Calculated properties

- metathesis reaction Rh(CH₂CHCH₂)(CO)₂ + AlCl₃ → RhCl(CO)₂ + Al(CH₂CHCH₂)Cl₂ in the gas phase: ωB97M-V//ωB97X-D3(BJ) (remark: not checked against measurements) enthalpy change from reactants to products at 298 K 163.1 kJ mol⁻¹, ΔrG(100 °C, 1 bar) 150.0 kJ mol⁻¹, ΔrG(200 °C, 1 bar) 146.6 kJ mol⁻¹, ΔrG(300 °C, 1 bar) 143.3 kJ mol⁻¹, ΔrG(400 °C, 1 bar) 139.9 kJ mol⁻¹
- addition WO₂Cl₂(g) + NH₃(g) → WO(NH₂)(OH)Cl₂(g): transition-state theory with Eckart tunneling on ωB97M-V//ωB97X-D3(BJ) (remark: not checked against measurements; may be far slower at low pressure) log10 per-collision reaction probability (HPL, 100 °C) -14.0, log10 per-collision reaction probability (HPL, 200 °C) -12.1, log10 per-collision reaction probability (HPL, 300 °C) -10.8, log10 per-collision reaction probability (HPL, 400 °C) -9.8